{"formula": "MnCo2Ge", "sg": "I4/mmm", "xc": "GGA-PBEsol", "polycrystalline transverse sound velocity [km s⁻¹]": 3.380, "θD from the mean sound velocity [K]": 501.1}
{"formula": "Ti3Co2Cu", "case": "(110) film, about 8 Å thick, with Rh for the outermost Co", "xc": "GGA-PBEsol", "average DOS within approximately ±0.2 eV of the Fermi level [states/eV per atom]": 1.046, "spin polarization around the Fermi energy [%]": 9.58}
{"formula": "CoSb2O6", "sg": "P-31m", "case": "neutral Co-on-Sb antisite, 27-atom cell", "xc": "B3PW91", "remark": "not the ground state", "computed energy gap between occupied and unoccupied states [eV]": 0.000, "net magnetic moment of the simulation cell (spin only) [Bohr magnetons]": 11, "maximum spin magnetic moment on a single atom [Bohr magnetons]": 2.862}
{"formula": "Ta3Nb2VC6", "sg": "No. 156", "case": "Ti(Ta) center (site 2 of 3), 1 in 12", "xc": "SG4", "remark": "doubtful: the result may owe much to the strain of another method's geometry", "average DOS within approximately ±0.4 eV of the Fermi level [states/eV per atom]": 0.367}
{"formula": "Rb2Na4AsP", "sg": "No. 25", "xc": "HSE", "remark": "doubtful", "harmonic mean of the directional hole effective masses [m_0]": 1.100}
{"formula": "HfNbCr4", "sg": "F-43m", "case": "Mn substituting for Cr, 1 in 16", "xc": "vdW-DF2", "ΔE_sub [eV]": -0.22}
{"formula": "La2Sn5", "sg": "P2/m", "case": "neutral La vacancy (10-fold site), 28-atom cell", "xc": "HISS", "average DOS within approximately ±0.4 eV of the Fermi level [states/eV per atom]": 0.434}
{"formula": "V6Mo", "sg": "No. 148", "xc": "SCAN+rVV10", "computed band gap [eV]": 0.00}
{"formula": "cubic perovskite strontium metasilicate", "case": "Nb(Sr) center, 1 in 7", "xc": "HSE", "computed largest eigenvalue gap in the neighborhood of the Fermi level [eV]": 3.195, "computed energy gap between occupied and unoccupied states [eV]": 0.729, "net magnetic moment of the simulation cell (spin only) [Bohr magnetons]": 3, "maximum spin magnetic moment on a single atom [Bohr magnetons]": 2.302}
{"formula": "Na2MnP2O7", "sg": "P-1", "case": "Mg substituting for Na (5-fold site), 1 in 8", "xc": "HSE", "lattice parameter a [Å]": 5.246, "lattice constant b [Å]": 6.618, "length of lattice vector c [Å]": 9.477, "doped-site bond distance d_avg, averaged over the 5 nearest neighbours [Å]": 2.058, "lattice volume change on a per-atom basis [%]": -1.663}
{"formula": "Ca4Cu3Al", "sg": "No. 25", "xc": "BEEF-vdW", "average DOS within approximately ±0.4 eV of the Fermi level [states/eV per atom]": 0.669}
{"formula": "PdZn3 (100)", "sg": "No. 139", "case": "5.5 Å film", "xc": "GGA-PBEsol", "average DOS within approximately ±0.2 eV of the Fermi level [states/eV per atom]": 0.374}
{"formula": "TlSe-type InGaTe2", "sg": "I4/mcm", "case": "Ge substituting for Ga, 1 in 8", "xc": "r²SCAN", "lattice parameter a [Å]": 8.557, "length of lattice vector c [Å]": 6.775, "doped-site bond distance d_avg, averaged over the 4 nearest neighbours [Å]": 2.700, "lattice volume change on a per-atom basis [%]": 0.140}
{"formula": "IrNi3 (110)", "sg": "No. 123", "case": "11.0 Å film", "xc": "GGA-PBEsol", "total magnetic moment per atom [Bohr magnetons per atom]": 0.30}
{"formula": "RhNiCu2 (010)", "sg": "No. 12", "case": "7.7 Å film", "xc": "r²SCAN", "total magnetic moment per atom [Bohr magnetons per atom]": 0.34}
{"formula": "Zn3Se2Te", "sg": "No. 119", "xc": "GGA-PBEsol", "B0 [GPa]": 59}
{"formula": "ordered Ga2S1.5Te1.5", "sg": "No. 8", "case": "2D sheet, 1 layer", "xc": "r²SCAN+D3(BJ)", "average DOS within approximately ±0.2 eV of the Fermi level [states/eV per atom]": 0.144}
{"formula": "TiMoSe4", "sg": "No. 8", "xc": "HSE06+D3(BJ)", "average DOS within approximately ±0.4 eV of the Fermi level [states/eV per atom]": 0.365}
{"formula": "Ti2Ir2CoCuAl2", "sg": "No. 115", "case": "neutral v(Cu) center, 32-atom cell, from the pure elements", "xc": "PET-OMat-S (machine-learned potential)", "formation enthalpy [eV]": 0.31}
{"formula": "Mg2Ni3As", "sg": "No. 166", "case": "Cu(Ni) center, 1 in 12", "xc": "LDA", "average DOS within approximately ±0.4 eV of the Fermi level [states/eV per atom]": 0.504}
{"formula": "tetragonal silicon disulfide", "case": "Nb(Si) center, 1 in 8", "xc": "optB88-vdW", "net magnetic moment of the simulation cell (spin only) [Bohr magnetons]": 1, "maximum spin magnetic moment on a single atom [Bohr magnetons]": 0.719}
{"formula": "NbMoTi2O8", "sg": "C222", "xc": "r²SCAN", "volume [Å3/atom]": 12.3}
{"formula": "MnNiSn", "sg": "P63/mmc", "xc": "r²SCAN", "computed band gap [eV]": 0.00}
{"formula": "La2FeSnO6", "sg": "No. 148", "xc": "HSE", "remark": "not the ground state", "computed energy gap between occupied and unoccupied states [eV]": 2.993, "maximum spin magnetic moment on a single atom [Bohr magnetons]": 3.602}
{"formula": "PtNi2", "sg": "C2/m", "case": "(010) surface, 7.3 Å film", "xc": "r²SCAN", "total magnetic moment per atom [Bohr magnetons per atom]": 0.71}
{"formula": "Y2IrNi (100)", "sg": "No. 11", "case": "10.4 Å film", "xc": "r²SCAN", "E_surf [J/m²]": 1.00}
{"formula": "CsBi2Br7", "sg": "P-1", "case": "neutral Br interstitial, 40-atom cell", "xc": "PBE0-1/3", "computed largest eigenvalue gap in the neighborhood of the Fermi level [eV]": 3.256, "computed energy gap between occupied and unoccupied states [eV]": 3.256, "net magnetic moment of the simulation cell (spin only) [Bohr magnetons]": 1, "maximum spin magnetic moment on a single atom [Bohr magnetons]": 0.511}
{"formula": "IrSbTe (001)", "sg": "No. 198", "case": "6.4 Å film", "xc": "r²SCAN", "ionization potential (IP) [eV]": 4.90}
{"formula": "Sc8CN3S3", "sg": "R-3m", "case": "neutral S-on-C antisite, 60-atom cell, from the pure elements", "xc": "PET-OMAD-S (machine-learned potential)", "formation enthalpy [eV]": -1.79}
{"formula": "Na2NiO2", "sg": "No. 36", "case": "neutral v(Ni) center, 30-atom cell, from the pure elements", "xc": "BLYP", "remark": "doubtful: it includes the strain energy of another functional's geometry", "formation enthalpy [eV]": 2.13}
{"formula": "PbNbO3", "sg": "No. 221", "xc": "LDA", "average DOS within approximately ±0.4 eV of the Fermi level [states/eV per atom]": 0.366}
{"formula": "Al2PN", "sg": "Cm", "case": "(010) surface, 15.6 Å film", "xc": "r²SCAN", "electron affinity χ [eV]": 2.95}